Computed values

NbWTe4, atomically thin sheet | BLYP | workfunction: 4.69 eV